Simulation summary

SrGeH6 in No. 166; HSE06; mean atomic volume: 10.3 Å^3/atom
MgLaNi2As2 in P-3m1; PBEsol; B_0: 112 GPa